DFT results

| crystal | space group | system | functional | remark | result |
|---|---|---|---|---|---|
| V₂AlC MAX phase | P6₃/mmc, No. 194 | Si_C center, substituted fraction x = 1/8 | r²SCAN | - | ΔE_sub 4.40 eV |
| TaCrGaC | P-3m1 | (11-20) surface, 7.5 Å film | PBEsol | - | near-Fermi-level density of states (DOS, window half-width ≈ 0.2 eV) 0.686 states/eV per atom; spin polarization near the Fermi level 11.06 %; maximum local spin moment 1.729 Bohr magnetons |
| RhNiZn2 | Fm-3m | (110) surface, 8.2 Å film | BLYP | doubtful: it includes the strain energy of another functional's geometry | surface energy 1.30 J/m² |
| WMo2Se4Te2 | Cm | sheet, 2 layers | TASK | doubtful | IP 5.45 eV |
| monoclinic Pb₄SnSe₅ | C2/m, No. 12 | - | r²SCAN | doubtful | conduction-band effective mass 0.13 m0 |
| monoclinic IrNiAg₅ | Cm, No. 8 | - | MACE-MPA-0 (machine-learned potential) | - | θD^el 239.0 K |
| PdAu | C2/m | Zn substituting for Au, 1 in 18 | r²SCAN | - | ΔE_sub -1.06 eV |
| Hf2TaS5Te | P1 | N substituting for S (site 2 of 5), 1 in 20 | r2SCAN+D3(BJ) | doubtful: the cells may differ in a second way, such as a distortion that only some of them made, so their differences needn't come from the stated change | ΔE_sub 0.32 eV |